Simulation summary

We ran DFT (PBE) on the (11-20) surface of TiAl (P-6m2) (7.2 Å film) and found that its mean density of states in a window of roughly ±0.2 eV centred on E_F is 0.924 states/eV per atom.
When the (110) surface of RuCoGa2 intermetallic (P4/mmm, #123) (4.1 Å film) is calculated with DFT (PBEsol), the work function is 4.83 eV.
We ran PBE+D3(BJ) on a free-standing 2D crystal of ordered Zr0.5Ti0.5Br (P3m1, #156) (2 layers) (remark: doubtful) and found that its work function is 4.11 eV.
We ran DFT (PBE) on a neutral Sn vacancy in Ag3Cu3AlSn (Pm) (32-atom cell) and found that its mean density of states in a window of roughly ±0.4 eV centred on E_F is 0.320 states/eV per atom.
When a Ga_{Mg} center in potassium magnesium arsenide KMgAs (P63mc, #186) (1 in 8) is calculated with MACE-MPA-0 (machine-learned potential), the energy of substitution is 0.34 eV.
When HfTi3 (Imm2) is calculated with PET-MAD-S 1.6 (machine-learned potential), the formation energy from the elements is 0.04 eV atom⁻¹.
When an O_{N} center (site 4 of 4) in α-trisilicon tetranitride (1 in 16) is calculated with SevenNet-0 (machine-learned potential), the energy of substitution is -1.52 eV.
We ran WC on the (110) surface of Fe2PtNi intermetallic (Pmmm, #47) (4.3 Å film) (remark: doubtful: it includes the strain energy of another functional's geometry) and found that its specific surface energy is 2.45 J/m².
We ran rev-vdW-DF2 on B substituting for Si (site 4 of 5) in Ge7Si5 (P3m1) (1 in 15) (remark: doubtful: it includes the strain energy of another functional's geometry) and found that its energy of substitution is 0.82 eV.
When a neutral Se vacancy (site 1 of 2) in Pt3S2Se4 (C2/m) (27-atom cell, from the pure elements) is calculated with DFT (PBE) (remark: doubtful: it includes the strain energy of another functional's geometry), the E_f is 1.54 eV.
We ran HSE06 hybrid DFT on the (11-20) surface of In3GaN4 (R3m) (3.4 Å film) and found that its IP is 6.08 eV.
When CdZnSSe (R3m) is calculated with DFT (PBEsol), the lattice parameter a is 4.051 angstrom and the c-axis lattice parameter is 19.89 angstrom.
When Mg2SnGeO4 (Pm) is calculated with DFT (PBE), the ρ is 4.051 g cm⁻³, the average nearest-neighbor distance ⟨d_NN⟩ is 2.011 angstrom, the lattice parameter a is 4.938 angstrom, the b-axis lattice constant is 3.443 angstrom, the c-axis lattice parameter is 7.496 angstrom and the lattice parameter β (conventional cell) is 102.1 deg.
When PbSi2Ge3 (Pmn21, #31) is calculated with SCAN (remark: doubtful: it includes the strain energy of another functional's geometry), the formation energy from the elements is 0.16 eV atom⁻¹.
We ran DFT (PBEsol) on a neutral Ru_{Pt} center (next to 7 Pt and 5 Ru) in Ru3Pt5 intermetallic (C2/m, #12) (24-atom cell) and found that its mean outward displacement of first-shell atoms from the defect site is -0.033 angstrom and its largest atomic shift in the host crystal is 0.051 angstrom.
When a neutral V_{Cu} center in Ni2Cu intermetallic (P-3m1, #164) (27-atom cell) is calculated with DFT (PBE), the mean outward displacement of first-shell atoms from the defect site is -0.025 angstrom and the largest atomic shift in the host crystal is 0.042 angstrom.